First-principles data

## ordered Hf0.5Zr0.5O2 in Pc, #7, (V_O–W_Hf) defect complex, polar orthorhombic phase, Hf and Zr in alternate (001) planes, charge +2, on the O site with 2 Hf at 2.13 to 2.25 Å and 2 Zr at 2.13 to 2.26 Å, atom: W with 6 O at 1.85 to 2.19 Å, part of the defect
r²SCAN results
remark: the ground state's spin is unsure
Bader charge of W (ground state): 2.33 e

## TaN (tantalum mononitride) in Fm-3m, #225, freestanding [111]-oriented nanowire, 0.42 nm in diameter,, 10 atoms per repeat, as Ta5N5
PBEsol on rescaled r2SCAN geometries results
density of states at the Fermi level (broadened, with the Fermi level inside its gap): 0.0004 states/(eV atom)